{"compound": "InAuP2", "space_group": "R3m, no. 160", "method": "PBEsol", "density [g/cm³]": 6.768, "mean distance to the nearest neighbour [Å]": 2.431, "lattice constant a [Å]": 4.014, "lattice constant c [Å]": 19.71, "mean distance from the Au site to its 4 nearest neighbours [Å]": 2.406}
{"compound": "Ga6BSb7", "space_group": "R3m, no. 160", "method": "PBE", "density [g/cm³]": 5.369, "mean distance to the nearest neighbour [Å]": 2.600, "lattice constant a [Å]": 4.306, "lattice constant c [Å]": 74.06, "mean distance from the B site to its 4 nearest neighbours [Å]": 2.506}
{"compound": "CaCu5-type lanthanum pentanickel", "space_group": "P6/mmm, no. 191", "method": "r2SCAN", "density [g/cm³]": 8.559, "mean distance to the nearest neighbour [Å]": 2.507, "lattice constant a [Å]": 4.956, "lattice constant c [Å]": 3.944, "mean distance from the Ni site to its first shell of neighbours [Å]": 2.450, "observed": "density 8.3 g/cm³ (CaCu5 type, X-ray density from lattice constants), a = 5.017, c = 3.977 Å (CaCu5 type, 298 K)"}
{"compound": "MgTaO3", "space_group": "Pm-3m, no. 221", "method": "PBE", "density [g/cm³]": 6.611, "mean distance to the nearest neighbour [Å]": 2.161, "lattice constant a [Å]": 3.992, "mean distance from the Ta site to its 6 nearest neighbours [Å]": 1.996}